defect complex of an oxygen vacancy and an added nitrogen atom near the a-SiO2/a-InGaZnO4 heterointerface (model 2), 0.4 Å into the amorphous SiO2 from interface 1 by HSE06 (remark: one site in one model; includes a wider rearrangement of the stack; not checked against measurements) => ΔE_pass relative to N2 molecules, EF at mid-gap of a-InGaZnO4 (negative = exothermic) 1.49 eV, DFT reaction energy of NH3 passivation with 3/2 H2 by-product, EF at mid-gap in amorphous InGaZnO4 (negative values exothermic) 2.60 eV